First-principles data

Compound; Space group; Method; Result
MgNi₃Co₂O₈; R3̄m; r²SCAN; mean atomic volume 9.7 Å³ per atom
YRh2Si2; I4/mmm; PBE; "density ρ 7.08 g/cc; energy relative to the most stable decomposition products -91 meV/atom; cohesive energy 6.08 eV atom⁻¹; total DOS at the Fermi energy 0.48 per eV per atom"